First-principles data

## FeCoGeSi (#4), under biaxial strain of +1.5% in the (001) plane
GGA-PBE results
theoretical band gap: 0.00 eV

## half-Heusler TaFeSb (F-43m), +3% uniaxial strain along [110], other dimensions held
DFT-LDA results
remark: doubtful
hole mass (harmonic mean over directions): 0.961 m_e

## NiTa2O6 (#136), opposite spins on successive (001) layers
GGA-PBE results
remark: doubtful: it includes the strain energy of another functional's geometry
energy relative to the ferromagnetic start: 2.58 meV per Ni atom

## YAlGa2N4 (#82)
optB88-vdW results
hole mass (harmonic mean over directions): 1.759 m_e

## MnNiCl2I2 (#8), +1.6% strain applied along the [001] axis
DFT-LDA results
net moment: 1.13 μB per atom

## 15R-SiC (#160), under biaxial strain of +1.2% in the (0001) plane
GGA-PBEsol results
mean electron mass: 0.34 electron masses
observed: unstrained SiC (15R, R3m): electron mass = 1 m_e

## Ni5Ge3 (#15), -2% strain applied along the [001] axis
PET-OMAD-S (machine-learned potential) results
volume: 11.9 Å³ per atom

## MoReTe4, sheet
RPBE results
work function: 4.34 eV

## EuBaHfTiO6 (F-43m), -3% biaxial strain in the (001) plane
GGA-PBE results
density: 7.864 g/cm³
mean distance to the nearest neighbour: 2.129 Å
shortest distance from O to its first shell of neighbours: 1.920 Å
longest distance from O to its first shell of neighbours: 2.104 Å
strain normal to the (001) plane: 1.981 %

## AlTaO4 (I41md)
DFT-LDA results
remark: doubtful: it includes the strain energy of another functional's geometry
energy of formation: -3.35 eV per atom

## ordered Ga0.5Al1.5O3 (#146)
GGA-PBEsol results
energy of formation: -2.85 eV per atom

## ordered InSe0.5S0.5 (#186), external pressure of 4 GPa
PBE+D3(BJ) results
remark: without LO-TO splitting
top optical phonon: 293 cm⁻¹